Simulation summary

Ag$_2$Al$_3$Au$_8$ (Cmmm) by DFT (r2SCAN) => mean Bader basin volume (Ag) 18.8 Å³, mean Bader basin volume (Au) 23.4 Å³, mean Bader basin volume (Al) 5.8 Å³